Within WC, K8TiPbO8 (P1) (remark: doubtful: it includes the strain energy of another functional's geometry) is found to have an energy of mixing from K4PbO4 and K4TiO4 in the P-1 structure of 4.599 meV/atom.